Calculated properties

formula; symmetry; theory; result
antimony thiophosphate (SbPS₄); P2₁/m; r2SCAN+rVV10 shifted to the HSE06 gap; "refractive index at 589 nm (at 11° from a) 2.67; refractive index at 589 nm (at 10° from c) 2.99; refractive index at 589 nm (along b) 4.32"
CaTaF7; P21/m; r2SCAN shifted to the HSE06 gap; "refractive index at 589 nm (along b) 1.58; refractive index at 589 nm (along a) 1.58; refractive index at 589 nm (perpendicular to the ab plane) 1.59"
HgLiNaBr₄; Imma; r2SCAN+rVV10 shifted to the HSE06 gap; "refractive index at 589 nm (along a) 2.04; refractive index at 589 nm (along b) 1.99; refractive index at 589 nm (along c) 2.02"
Ba3MgU2O9; P-3m1; r2SCAN+U shifted to the HSE06 gap; "refractive index at 589 nm (across c) 2.05; refractive index at 589 nm (along c) 2.06"
AuCs₂Br₅; I4mm; r2SCAN+rVV10 shifted to the HSE06 gap; "refractive index at 589 nm (across c) 2.10; refractive index at 589 nm (along c) 2.02"
CuRbTe; C2/m; r2SCAN+rVV10 shifted to the HSE06 gap; "refractive index at 589 nm (at 35° from c) 2.17; refractive index at 589 nm (along b) 2.79; refractive index at 589 nm (at 47° from a) 2.79"
Dy₄O₇BCl; P2₁/c; r2SCAN shifted to the HSE06 gap; "refractive index at 589 nm (at 8° from a) 1.86; refractive index at 589 nm (along b) 1.91; refractive index at 589 nm (nearly perpendicular to the ab plane) 1.91"
PaK₂S₃; C2/m; r2SCAN+rVV10 shifted to the HSE06 gap; "refractive index at 589 nm (perpendicular to the ab plane) 2.07; refractive index at 589 nm (along b) 2.16; refractive index at 589 nm (along a) 2.16"
NiMgGeO₄; Imma; r2SCAN+U shifted to the HSE06 gap; "refractive index at 589 nm (along a) 1.89; refractive index at 589 nm (along b) 1.91; refractive index at 589 nm (along c) 1.90"
AgCeRbS₃; Cmcm; r2SCAN+rVV10 shifted to the HSE06 gap; "refractive index at 589 nm (along a) 3.13; refractive index at 589 nm (along b) 2.45; refractive index at 589 nm (along c) 3.41"
In₂PbI₂Cl₂; C2/m; r2SCAN+rVV10 shifted to the HSE06 gap; "refractive index at 589 nm (along b) 2.58; refractive index at 589 nm (at 6° from c) 2.62; refractive index at 589 nm (nearly perpendicular to the bc plane) 3.24"
HfTmF₇; P2₁; r2SCAN shifted to the HSE06 gap; "refractive index at 589 nm (along a) 1.47; refractive index at 589 nm (along b) 1.48; refractive index at 589 nm (perpendicular to the ab plane) 1.49"
PdHg₂TlBr₈; P1̄; r2SCAN+rVV10 shifted to the HSE06 gap; "refractive index at 589 nm (nearly perpendicular to the ac plane) 2.24; refractive index at 589 nm (perpendicular to the bc plane) 2.55; refractive index at 589 nm (at 4° from c) 3.93"
Ta₂In₃Cu₃S₈; C2; r2SCAN shifted to the HSE06 gap; "refractive index at 589 nm (at 47° from c) 2.75; refractive index at 589 nm (at 41° from a) 2.83; refractive index at 589 nm (along b) 2.87"
HgBiYO₄; C2/m; r2SCAN shifted to the HSE06 gap; "refractive index at 589 nm (along b) 2.25; refractive index at 589 nm (nearly perpendicular to the bc plane) 2.32; refractive index at 589 nm (at 8° from c) 2.51"
KZnB₃H₁₂; R3; r2SCAN shifted to the HSE06 gap; "refractive index at 589 nm (across c) 1.55; refractive index at 589 nm (along c) 1.50"
cadmium indium telluride (CdIn₂Te₄); I4̄2m; r2SCAN+rVV10 shifted to the HSE06 gap; "refractive index at 589 nm (across c) 3.36; refractive index at 589 nm (along c) 3.44"
GaCoAg₂F₇ weberite; -; r2SCAN+U shifted to the HSE06 gap; "refractive index at 589 nm (along a) 1.62; refractive index at 589 nm (along b) 1.61; refractive index at 589 nm (along c) 1.61"
K₃As₂Br₉; P3̄m1; r2SCAN+rVV10 shifted to the HSE06 gap; "refractive index at 589 nm (across c) 2.51; refractive index at 589 nm (along c) 2.56"
HfTeS₄; C2/m; r2SCAN+rVV10 shifted to the HSE06 gap; "refractive index at 589 nm (nearly perpendicular to the bc plane) 3.22; refractive index at 589 nm (along b) 4.86; refractive index at 589 nm (at 4° from c) 5.52"
Rb2TiBr5Cl; I4mm; r2SCAN+rVV10 shifted to the HSE06 gap; "refractive index at 589 nm (across c) 2.20; refractive index at 589 nm (along c) 2.15"
PaBr2Cl2; Cmmm; r2SCAN+rVV10 shifted to the HSE06 gap; "refractive index at 589 nm (along a) 1.81; refractive index at 589 nm (along b) 1.90; refractive index at 589 nm (along c) 2.09"
C₁₄H₁₂Cl₂CuN₄S₂; P2₁; r2SCAN+rVV10 shifted to the HSE06 gap; "refractive index at 589 nm (at 52° from a) 1.92; refractive index at 589 nm (along b) 1.95; refractive index at 589 nm (at 34° from c) 2.00"
SnBi₂S₄; C2/m; r2SCAN shifted to the HSE06 gap with spin–orbit coupling; "refractive index at 589 nm (nearly perpendicular to the bc plane) 3.63; refractive index at 589 nm (along b) 4.10; refractive index at 589 nm (at 8° from c) 4.21"